| crystal | symmetry | system | theory | result |
|---|---|---|---|---|
| CuTa3O8 | Pmma | - | r2SCANh | net magnetic moment 0.0 μB per atom |
| pentaniobium trisilicide | No. 140 | (112) face | r²SCAN | surface energy 2.4 J/m² |
| ordered Ta$_{0.5}$Nb$_{0.5}$N | No. 187 | - | r²SCAN | density 11.79 g/cm³; cohesive energy 7.27 eV/atom; states at Fermi level 0.165 per eV per atom |
| B1 Re2 | No. 194 | (20-21) face | r²SCAN | work function 5.0 eV |
| germanium dioxide | No. 141 | (112) face | GGA-PBEsol | surface energy 1.1 J/m² |
| Ba6 O21 Ta1 Tl1 Zr6 | No. 148 | - | r²SCAN | net magnetic moment 0.0 μB per atom |
| Cu2Ag2Sn | P21/m | - | r2SCAN+rVV10 | net magnetic moment 0.0 μB per atom |
| Cu3 Ni1 O4 | No. 12 | - | r2SCAN+U | density 6.16 g/cm³; energy above competing phases 77 meV/atom |
| B1 Ni4 Y1 | No. 191 | spin-orbit: if heavy | r²SCAN | phonon-limited resistivity at 300 K along the best direction in r2SCAN, with any correction for spin-orbit coupling 10.33 μΩ cm; ratio of the highest to the lowest resistivity by direction in r2SCAN, with any correction for spin-orbit coupling 2.86; phonon-limited resistivity at 77 K by Ziman's formula in r2SCAN, with any correction for spin-orbit coupling 2.62 μΩ cm; rise of the phonon-limited resistivity with temperature at 300 K in r2SCAN, with any correction for spin-orbit coupling 0.379 % per K; Drude lifetime of the electrons at 300 K in r2SCAN, with any correction for spin-orbit coupling 20.4 fs; plasma energy in r2SCAN, with any correction for spin-orbit coupling 3.63 eV |
| TbRe2 | P63/mmc | - | r²SCAN | shear modulus 46 GPa; Young's modulus 129 GPa |
| kotulskite (PdTe) | P63/mmc | - | r²SCAN | net magnetic moment 0.0 μB per atom |
| Al1 Ca1 Sc1 Si2 | No. 62 | - | r²SCAN | bulk modulus 83 GPa |